{"compound": "SiH2F adsorbed on Mo(111)", "method": "rev-vdW-DF2", "remark": "this method missed its lab check", "E_form (ref. HF(g), SiH4(g), H2(g)) [eV]": -3.58}
{"compound": "Al(N(CH3)2) adsorbed on Al-terminated γ-TiAl(110)", "method": "rev-vdW-DF2", "remark": "this method missed its lab check", "E_f (vs. Al(s), CH4(g), NH3(g), H2(g)) [eV]": 0.71}
{"compound": "C vacancy near the interface of SiO2 on 4H-SiC(11-20)", "system": "0.8 Å into the 4H-SiC from interface 2, at a site bonded to 1 O + 3 Si, Fermi level at the VBM of 4H-SiC, against graphite", "method": "HISS", "remark": "one site in one model; not converged with the cell's size; an unsure charge correction; not checked against measurements", "ΔH_f (q = -4) [eV]": 13.42}
{"compound": "Mo((CH3)3CN)2(CH3NCH2)(N(CH3)2) adsorbed on Mo/N-terminated β-Mo2N(001)", "method": "optB88-vdW//rev-vdW-DF2", "remark": "the same calculation in rev-vdW-DF2 missed its lab check; the program warned about an electronic state", "E_f (vs. Mo(s), CH4(g), NH3(g), H2(g)) [eV]": 4.93}
{"compound": "H_i near the interfaces of the HfO2/SiO2/Si(001) stack", "system": "1.0 Å into the Si from interface 1, the upper (001) face of Si against SiO2, bonded to 2 Si at charge +1, bonded to 1 Si at charge -1, Fermi level at the VBM of Si, against H2 molecules", "method": "HISS", "remark": "one site in one model; not checked against measurements", "ΔH_f (q = +1) [eV]": 0.35}
{"compound": "O-site vacancy in amorphous quaternary In–Ga–Zn–O, In:Ga:Zn = 3:1:1", "system": "averaged across sites, E_F at the CBM, relative to half the O2 energy", "method": "HSE06 (relaxed in HSE06)", "remark": "a learned potential made the glass; not checked against measurements", "charged-state formation energy (q = +2) [eV]": 2.72}
{"compound": "Ti(cyclo[CCHCHCHCH]) adsorbed on N/Ti-terminated TiN(100)", "method": "RPBE//rev-vdW-DF2", "remark": "the same calculation in rev-vdW-DF2 missed its lab check", "formation energy relative to Ti(s), CH4(g) and H2(g) [eV]": 7.27}
{"compound": "an O vacancy near the interface of amorphous ZrO2 on amorphous Al2O3", "system": "1.8 Å into the amorphous ZrO2 from interface 1, at a site bonded to 4 Zr, Fermi level at the VBM of amorphous ZrO2, against O2 molecules", "method": "HISS", "remark": "one site in one model; a lower structure may be missing; not checked against measurements", "ΔH_f (q = +2) [eV]": -4.33}